DFT results

* W (110), bare, reaction Mo(NMe2)4 → C8H23MoN4* + H* (by C-H scission; Mo(NMe2)4 = tetrakis(dimethylamido)molybdenum) at a full inhibitor layer of acetic acid (bound by AcOH → C2H3O2* + ½ H2; 7.4 per nm²), less one molecule per cell,, 1.48 nm² supercell, gas pressure 10 Pa: transition-state theory on r²SCAN+rVV10 (remark: not checked against measurements; a product has no bond to the surface, and might desorb; an unconfirmed saddle; the inhibitors move aside, over an unknown barrier; with estimated vibrations) log10 of the net rate per site in s⁻¹, ignoring competing reactions (150 °C) -26.6, log10 of the net rate per site in s⁻¹, ignoring competing reactions (250 °C) -22.7, log10 of the net rate per site in s⁻¹, ignoring competing reactions (350 °C) -20.0
* bare Ru(0001), reaction [C4H7O]* + MoCl5 → Cl* + [C4H7O]MoCl4* at a full inhibitor layer of butanal (bound by butanal → C4H7O* + ½ H2; 3.8 per nm²), 1.57 nm² cell, gas at 10 Pa: transition-state theory on optB88-vdW//r²SCAN+rVV10 (remark: not checked against measurements; from a constrained structure, not a true saddle; the adsorbed precursor is ionized, so this holds only at about one per cell; the rate leaves out the wait in a deeper state, so may be far too fast; the top may be a constrained point on the way into the layer; with estimated vibrations) log10 of the net rate per site in s⁻¹, ignoring competing reactions (250 °C) 4.1, log10 of the net rate per site in s⁻¹, ignoring competing reactions (400 °C) 4.1, log10 of the net rate per site in s⁻¹, ignoring competing reactions (550 °C) 3.8